Crystal	Space group	System	Theory	Remark	Result
4H-SiC	-	Cr incorporated on the C sublattice, 4H polytype, quasi-cubic (k) C site, charge +1, 3 unpaired electrons, Cr relaxed off the site, like an interstitial beside a vacancy, no free-carrier scattering, 1e20 defects/cm³	r2SCAN + T-matrix and Boltzmann transport	this method missed its lab check on dopants that give free carriers; the defect's scattering is probably a little low; leaves out scattering by the defect's spin or reorientation	mean phonon-defect scattering rate at 2 THz (force-constant perturbation only) 0.43 ns⁻¹; mean phonon-defect scattering rate at 3 THz (force-constant perturbation only) 2.9 ns⁻¹; mean phonon-defect scattering rate at 4 THz (force-constant perturbation only) 15 ns⁻¹; mean phonon-defect scattering rate at 6 THz (force-constant perturbation only) 140 ns⁻¹; mean phonon-defect scattering rate at 8 THz (force-constant perturbation only) 190 ns⁻¹; mean phonon-defect scattering rate at 12 THz (force-constant perturbation only) 160 ns⁻¹
C	Fd-3m	substitutional Se atom, neutral, 1e20 defects/cm³	r2SCAN + T-matrix and Boltzmann transport	this method missed its lab check	mean phonon-defect scattering rate at 4 THz (force-constant perturbation only) 4.5 ns⁻¹; mean phonon-defect scattering rate at 6 THz (force-constant perturbation only) 40 ns⁻¹; mean phonon-defect scattering rate at 8 THz (force-constant perturbation only) 290 ns⁻¹; mean phonon-defect scattering rate at 12 THz (force-constant perturbation only) 200 ns⁻¹; mean phonon-defect scattering rate at 16 THz (force-constant perturbation only) 120 ns⁻¹; mean phonon-defect scattering rate at 24 THz (force-constant perturbation only) 120 ns⁻¹